Calculated properties

rhombohedral ordered ScCl1.5Br1.5 (R3) | PBE+D3(BJ) | atomic volume 28.0 Å³ per atom
PbSrNb2O6 (P4/mmm), -2.4% biaxial strain in the (001) plane | PBE | atomic volume 13.1 Å³ per atom
InGa2AlO6 (R3), +1% biaxial strain in the (0001) plane | PBE (remark: doubtful) | harmonic mean of the directional hole effective masses 1.803 m_e
cubic dicobalt silicide (Fm-3m), collinear AFM, moments changing sign from one (001) plane to the next | PBE | calculated energy band gap 0.00 eV [experiment: Co2Si (Pnma): band gap 0 eV (metallic, no gap)]
rhombohedral FeMgO3 (R-3), [0001] axis strained by +2%, remaining dimensions unchanged | LDA | DOS within ~0.2 eV of EF 0.565 states/eV per atom | spin polarization ratio near the Fermi energy -100 % | max. atomic spin moment ms 1.663 μ_B
rhombohedral PbSSnTe (R3m), biaxially strained by +1.2% in the (11-20) plane | PBE | ΔE vs. the undeformed cell 1.222 meV per atom | direction-averaged in-plane stress σip (positive for tension) 0.647 GPa
rhombohedral AlCdInO4 (R3m), keeping the MgInAlO4 lattice | PBEsol+U (remark: without LO-TO splitting) | highest phonon wavenumber at q = 0 (without LO–TO splitting) 828 1/cm
monoclinic I6PbSrTl2 (C2/m), biaxially strained by -1.5% in the (001) plane | r²SCAN | distance from iodine to the furthest atom in its first coordination sphere 3.636 Å | relative change in the (001) interplanar spacing 1.347 %
orthorhombic Si3TiVZr (Amm2) | PET-MAD-S 1.6 (machine-learned potential) | atomic volume 15.5 Å³ per atom
tetragonal Ba4BiSb (I4mm) | r2SCAN+D3(BJ) | DOS within ~0.2 eV of EF 0.486 states/eV per atom
monoclinic ordered CdSe0.25Te0.75 (Cm), biaxially strained by +2.4% in the (100) plane | PW91 | harmonic mean of the directional hole effective masses 0.136 m_e | ΔE vs. the undeformed cell 8.145 meV per atom | direction-averaged in-plane stress σip (positive for tension) 1.508 GPa
AlB4N4P (R3m), +0.75% biaxial strain in the (0001) plane | MACE-MPA-0 (machine-learned potential) | atomic volume 8.0 Å³ per atom
tetragonal Co2TaTi (P4/mmm), shear strain of +3.6% between the [001] and [110] directions | LDA | net spin moment 0.00 Bohr magnetons per atom
SbScSe4Sn, 2D sheet | r²SCAN (remark: doubtful) | CBM depth below vacuum 4.07 eV
orthorhombic O5SbTa (Cmmm) | PBE | E_f -1.88 eV atom⁻¹
cubic zinc monosulfide, biaxially strained by -2% in the (111) plane | PBE | calculated energy band gap 2.05 eV [experiment: unstrained ZnS (sphalerite, F-43m): band gap 3.7 eV (0 K)]
tetragonal HfO2PbS (P4/mmm), pressurized to 2.5 GPa | PBEsol | lattice parameter a 4.076 Å | c lattice constant 5.066 Å | density 8.874 g cm⁻³ | average nearest-neighbor distance 2.306 Å | distance from oxygen to the closest atom in its first coordination shell 2.038 Å | distance from oxygen to the furthest atom in its first coordination sphere 2.038 Å
orthorhombic AlKO6Ti2 (Amm2) | LDA | calculated minimum direct band gap 3.151 eV
trigonal STe2Zn3 (P-3m1) | PBE | density 6.225 g cm⁻³ | average nearest-neighbor distance 2.736 Å | lattice parameter a 3.892 Å | c lattice constant 9.829 Å | mean bond length between the Zn site and its 6 nearest neighbours 2.785 Å
monoclinic C3HfN3Ti5 (Cm) | PBEsol | DOS within ~0.4 eV of EF 0.301 states/eV per atom
Ti3C2Si (P63/mmc), +2.4% biaxial strain in the (0001) plane | MACE-MPA-0 (machine-learned potential) | ΔE vs. the undeformed cell 18.53 meV per atom | direction-averaged in-plane stress σip (positive for tension) 9.705 GPa
orthorhombic O3SZr2 (Pmm2) | PBE (remark: doubtful) | harmonic mean of the directional hole effective masses 1.280 m_e
BN, sheet | HSE06@PBE | CBM depth below vacuum 0.98 eV
trigonal MoS3SeW (P3m1), ε_biax = +1% in the (0001) plane, all other strains zero | HSE06@PBE | calculated energy band gap 1.21 eV